First-principles data

| Formula | Case | Functional | Remark | Activation energy relative to the separately adsorbed reactants [eV] |
|---|---|---|---|---|
| the reaction CH2CH(CH2)O* + O* → CH2CH(CH)O* + OH* on Pt(111) | - | RPBE//rev-vdW-DF2 | - | 1.39 |
| HfNCl$_{3}$* + H* -> HfNCl$_{2}$* + HCl* on Hf/N-terminated HfN (100) | - | rev-vdW-DF2 | this method missed its lab check; freeing the products takes more than this barrier; a much lower path may exist; the path's real top is probably higher; only an estimate, as no saddle converged; a reactant or product has no intact minimum | 2.68 |
| the reaction Mo(C6H6)2* + O* → Mo(cyclo[CCHCHCHCHCH])(C6H6)* + OH* on Mo(321) precovered with 10.8 O per nm² | 1.67 nm² cell | r2SCAN+rVV10//rev-vdW-DF2 | the same calculation in rev-vdW-DF2 missed its lab check on clean surfaces' barriers; includes a transfer of charge that depends on the cell, and is probably overstated; an adsorbed state may be short-lived; it may split as it lands; the barrier may be too high, as the path starts above the reactants' lowest state | 2.30 |
| reaction Ir(EtCp)(cod)* + H* → Ir(cod)* + EtCpH* on Ir(211) precovered with 5.5 H per nm² | 1.82 nm² cell, EtCpH: 1-ethylcyclopentadiene, cod: 1,5-cyclooctadiene | r2SCAN+rVV10//rev-vdW-DF2 | the same calculation in rev-vdW-DF2 missed its lab check on clean surfaces' barriers; an adsorbate's ring lies on the surface, and has nearly left its metal; the barrier may be far too high, as the path may not begin at the reactant's lowest pose; the barrier may be too low, as DFT didn't follow the whole path; only an estimate, as no saddle converged | 2.98 |
| the reaction Rh(C2H4)2(Cp)* + H* → Rh(C2H4)2* + CpH* on Rh(100) | - | RPBE//rev-vdW-DF2 | an adsorbate's ring lies on the surface, and has nearly left its metal; the path may rise further; the barrier may be far too high, as the path may not begin at the reactant's lowest pose; only an estimate, as no saddle converged | 0.95 |
| reaction Zr(Cp)* + H* → Zr* + CpH* on Al-terminated D023-ZrAl3(110) | - | rev-vdW-DF2 | this method missed its lab check; a lower minimum lies just before the saddle; only an estimate, as no saddle converged | 3.54 |
| surface reaction MoO$_{2}$Br$_{2}$* + H* → MoO$_{2}$Br* + HBr* on the Si-terminated Mo$_{5}$Si$_{3}$(110) surface | - | RPBE//rev-vdW-DF2 | a much lower path may exist | 1.41 |
| reaction Ru(cymene)(chd)* + O* → Ru(chd)* + cyclo[C(CH(CH3)2)CH(O)CHC(CH3)CHCH]* on Ru(0001) precovered with 5.0 O per nm² | 1.59 nm² cell, chd: 1,3-cyclohexadiene, cymene: p-cymene | optB88-vdW//rev-vdW-DF2 | the same calculation in rev-vdW-DF2 missed its lab check on clean surfaces' barriers; only an estimate, as no saddle converged | 1.79 |